Task: estimate the r2SCAN+rVV10 result for the reaction La-O + NH3 → La-NH2 + H-O of one molecule with one La-O bond in amorphous La2Hf2O7 (at one 2.57 Å bond picked as typical, with the attacked La bonded to 6 O, and the leaving O to 4 La at angles of 97°, 98° and 146° to the bond, in the product) (remark: a learned potential made the glass; other bonds change too; the attacked bond doesn't fully break).
Answer: net atomic charge on the attacked La (Bader) 2.15 e, partial charge (Bader) on the leaving O -1.38 e, QTAIM charge of the molecule's N atom -1.42 e and net Bader charge on the transferring H 0.61 e

Q: What does r2SCAN+rVV10 give for the reaction La-O + H2S → La-SH + H-O of one molecule with one La-O bond in non-crystalline La2Si2O7 (at one 2.64 Å bond picked for a low transition state and for a low product, with the attacked La bonded to 9 O, and the leaving O to 3 La at angles of 95° and 138° to the bond, in the product) (remark: a learned potential made the glass; other bonds change too; the attacked bond doesn't fully break)?
A: The net atomic charge on the attacked La (Bader) is 2.22 e, the partial charge (Bader) on the leaving O is -1.32 e, the QTAIM charge of the molecule's S atom is -0.63 e and the net Bader charge on the transferring H is 0.60 e.

Task: estimate the r2SCAN+rVV10 result for the reaction La-O + HBr → La-Br + H-O of one molecule with one La-O bond in amorphous LaAlO3 (at one 2.32 Å bond picked for a low product, with the attacked La bonded to 6 O, and the leaving O to 4 La at angles of 108°, 112° and 126° to the bond, before the molecule comes) (remark: a learned potential made the glass).
Answer: net atomic charge on the attacked La (Bader) 2.14 e and partial charge (Bader) on the leaving O -1.37 e